Formula  System  Functional  Remark  Result
amorphous In-Zn oxide (In:Zn = 5:1)  In atom (bonded to 5 O; to 6 O without the defect; 2.65 Å from the defect) at an O vacancy (charge 0; the missing O was bonded to 4 In; nearest metals In at 1.9 Å, In at 2.3 Å, In at 2.5 Å, In at 2.7 Å and Zn at 3.1 Å)  LAK on r2SCAN geometries  such values missed their lab check, which had only other elements; a learned potential made the glass; it may ionize in a larger cell  C_Q(¹¹⁵In) 272 MHz
amorphous In-Ga-Zn oxide (In:Ga:Zn = 3:2:1)  In atom (bonded to 5 O; to 6 O without the defect; 2.37 Å from the defect) at an O vacancy (charge +2; the missing O was bonded to 3 In and 1 Ga; nearest metals In at 2.3 Å, In at 2.4 Å, Ga at 2.4 Å, In at 2.5 Å and Ga at 3.7 Å)  LAK on r2SCAN geometries  such values missed their lab check, which had only other elements; a learned potential made the glass  C_Q(¹¹⁵In) -354 MHz
a-InZnO (In:Zn = 2:1)  In atom (bonded to 5 O; 3.74 Å from the defect) at an O vacancy holding one H (charge +1; as H on metal; the missing O was bonded to 4 In; nearest metals In at 1.9 Å, In at 2.4 Å, In at 2.4 Å, In at 2.8 Å and Zn at 3.5 Å)  r2SCAN  such values missed their lab check, which had only other elements; a learned potential made the glass  C_Q(¹¹⁵In) 307 MHz; EFG asymmetry parameter η 0.39
a-InGaO (In:Ga = 2:1)  In atom (bonded to 6 O at 2.11 to 2.34 Å), defect-free, quenched sample 6  LAK on r2SCAN geometries  such values missed their lab check, which had only other elements; a learned potential made the glass  C_Q(¹¹⁵In) 122 MHz
a-InGaO (In:Ga = 3:1)  In atom (bonded to 6 O at 2.04 to 2.64 Å), defect-free, quenched sample 6  LAK on r2SCAN geometries  such values missed their lab check, which had only other elements; a learned potential made the glass  C_Q(¹¹⁵In) 226 MHz